{"formula": "Cu4O3", "sg": "I41/amd", "case": "As substituting for O (site 1 of 2), 1 in 12", "xc": "GGA-PBEsol", "remark": "doubtful: it relaxed to a cell whose proportions differ from the given one's by over 8%", "mean density of states in a window of roughly ±0.4 eV centred on EF [states/eV per atom]": 0.377, "total magnetic moment per cell [μ_B]": 0.000, "highest spin moment of any atom [μ_B]": 0.000}
{"formula": "Ru2Al3", "sg": "I4/mmm", "case": "W substituting for Ru, 1 in 10", "xc": "DFT-LDA", "remark": "doubtful: it includes the strain energy of another functional's geometry", "ΔE_sub [eV]": 2.25}
{"formula": "Al3InAs3Sb", "sg": "#160", "case": "(11-20) face, 10.4 Å slab", "xc": "HSE06 hybrid DFT", "electron affinity [eV]": 4.16}
{"formula": "ZrTi3N2", "sg": "Amm2", "case": "neutral Ti-on-Zr antisite, 24-atom cell", "xc": "HSE12", "mean density of states in a window of roughly ±0.4 eV centred on EF [states/eV per atom]": 0.336}
{"formula": "intermetallic Pd2AuBi", "case": "film, in (110) orientation,, around 9 Å in thickness", "xc": "r2SCAN meta-GGA", "work function [eV]": 4.61}
{"formula": "intermetallic Ag2CuAl", "sg": "#99", "xc": "GGA-PBEsol", "B0 [GPa]": 125}
{"formula": "V3Ru", "sg": "Cmcm", "xc": "HSE06 hybrid DFT", "mean density of states in a window of roughly ±0.2 eV centred on EF [states/eV per atom]": 0.393}
{"formula": "lithium tantalum oxide LiTaO2", "sg": "#194", "case": "(11-20) face, 7.2 Å slab", "xc": "r2SCAN meta-GGA", "calculated bandgap [eV]": 0.26}
{"formula": "1T-TiS2", "case": "point defect Ni_Ti, 1 in every 9 substituted", "xc": "PBEsol+DMFT", "maximum long-time d-shell magnetic moment in the paramagnetic phase [μ_B]": 0.099, "largest instantaneous d-shell moment m_inst [μ_B]": 1.407}
{"formula": "intermetallic Y4Rh3Au", "sg": "#123", "case": "neutral point defect V_Y (14-fold site), vs. pure elements, 32 atoms/cell", "xc": "GGA-PBEsol", "defect formation energy [eV]": 3.15}
{"formula": "intermetallic Pd2Ag7", "sg": "#162", "case": "(10-10) face, 17.0 Å slab", "xc": "HSE06 hybrid DFT", "work function [eV]": 4.15}
{"formula": "Hf5NbIn2", "sg": "I4/mmm", "case": "(100) surface, 4.3 Å film", "xc": "HSE06 hybrid DFT", "calculated bandgap [eV]": 0.00}
{"formula": "BiIn2Hg4Sr2Sb", "sg": "#8", "xc": "r2SCAN meta-GGA", "formation energy [eV atom⁻¹]": -0.42}
{"formula": "baddeleyite (ZrO2)", "case": "point defect Ga_Zr, 1 in every 8 substituted", "xc": "DD-RSH-CAM", "highest spin moment of any atom [μ_B]": 0.797}
{"formula": "Nb8AsP7", "sg": "Cmm2", "case": "neutral As-on-P antisite (site 4 of 4), 32-atom cell", "xc": "r2SCAN meta-GGA", "mean density of states in a window of roughly ±0.4 eV centred on EF [states/eV per atom]": 0.241}
{"formula": "silver zinc indium selenide AgZnInSe3", "sg": "#8", "case": "(0 1 0) face, 4.1 Å slab", "xc": "HSE06 hybrid DFT", "calculated lowest direct band-gap energy E_dir [eV]": 2.466}
{"formula": "Mo2Ti3HfC4N2", "sg": "#5", "xc": "r2SCAN meta-GGA", "mean density of states in a window of roughly ±0.4 eV centred on EF [states/eV per atom]": 0.347}
{"formula": "1T-TiSe2", "sg": "#164", "xc": "DFT-LDA", "mean density of states in a window of roughly ±0.4 eV centred on EF [states/eV per atom]": 0.377}
{"formula": "intermetallic TaPt3Ni", "sg": "#15", "case": "(1 1 0) face, 8.5 Å slab", "xc": "HSE06 hybrid DFT", "remark": "doubtful: it includes the strain energy of another functional's geometry", "surface energy γ [J/m^2]": 2.42}
{"formula": "vanadium sulfide VS", "sg": "#62", "case": "(1 1 0) face, 6.9 Å slab", "xc": "r2SCAN meta-GGA", "work function [eV]": 4.08}
{"formula": "intermetallic Sc4RhPt2Pd", "sg": "#166", "xc": "DFT-LDA", "mean density of states in a window of roughly ±0.4 eV centred on EF [states/eV per atom]": 0.641}
{"formula": "intermetallic Sr3Ca4", "case": "film, in (101) orientation,, ≈9-Å-thick layer, film plane {710} in the underlying cubic frame, outermost Ca exchanged for Ba", "xc": "HSE06 hybrid DFT", "work function [eV]": 2.45}
{"formula": "NaCl-type SnSe", "case": "point defect As_Sn, 1 in every 16 substituted", "xc": "DFT-LDA", "remark": "doubtful: it includes the strain energy of another functional's geometry", "ΔE_sub [eV]": 1.54}
{"formula": "BiBa2SbO6", "sg": "#12", "xc": "r2SCAN meta-GGA", "calculated bandgap [eV]": 2.24}
{"formula": "CuNiO2", "sg": "C2/m", "case": "(100) surface, 9.7 Å film", "xc": "r2SCAN meta-GGA", "remark": "doubtful", "mean NN distance [Å]": 1.981, "separation of the film's two opposite outermost atomic planes [Å]": 7.728, "minimum interatomic distance [Å]": 1.959}
{"formula": "barium gallium tantalum oxide BaGaTaO5", "sg": "#15", "xc": "MGGAC", "hole effective mass (harmonic mean over directions) [m_0]": 2.788}
{"formula": "hafnium vanadium molybdenum oxide HfV2MoO6", "sg": "#146", "case": "point defect Ti_V (site 1 of 2), 1 in every 8 substituted", "xc": "r2SCAN meta-GGA", "remark": "doubtful", "ΔE_sub [eV]": -6.39}
{"formula": "Pt2Ni8Ga", "sg": "C2/m", "case": "(100) surface, 12.3 Å film", "xc": "r2SCAN meta-GGA", "net spin moment [μ_B/atom]": 0.55}
{"formula": "LaRhSi2", "sg": "Cmcm", "case": "(001) surface, 8.4 Å film", "xc": "HSE12s+SOC", "calculated bandgap [eV]": 0.00, "experiment": "bulk LaRhSi2 (oC16 (CeNiSi2 type), Cmcm): band gap = 0 eV (a metal, no gap)"}
{"formula": "RaSr2F6", "sg": "I4/mmm", "case": "(100) surface, 4.2 Å film", "xc": "HSE06 hybrid DFT", "calculated bandgap [eV]": 7.29}
{"formula": "intermetallic CaAuAl", "sg": "#62", "case": "neutral point defect Au_i, vs. pure elements, 24 atoms/cell", "xc": "r2SCAN+SOC", "remark": "doubtful: it includes the strain energy of another functional's geometry", "defect formation energy [eV]": 1.12}
{"formula": "Fe2Co2PtNi", "sg": "P-3m1", "case": "(10-10) surface, 14.0 Å film", "xc": "HSE06 hybrid DFT", "remark": "doubtful: the cells may be in different spin or electronic states, so their differences needn't come from the stated change", "net spin moment [μ_B/atom]": 1.94}